Computed values

r2SCAN gives the Mg<sub>In</sub>–Be<sub>In</sub> center in indium phosphide (charge 0, Cs symmetry, local vibrational mode: the 2nd highest of 11 found about its light atoms) (remark: the defect has a further local mode, which wasn't calculated; further local modes may be missing) a mode kinetic energy fraction on the defect Be of 0.83, a higher of the kinetic energy distribution (KED) fractions for the 2 phosphorus atoms 2.19 Å from the defect's beryllium of 0.08, a lesser of the fractional contributions to the mode kinetic energy from the 2 P neighbours 2.19 Å away from the Be of the defect of 0.08 and a vibration angle of the defect's Be atom from a ⟨110⟩ direction of 0 °.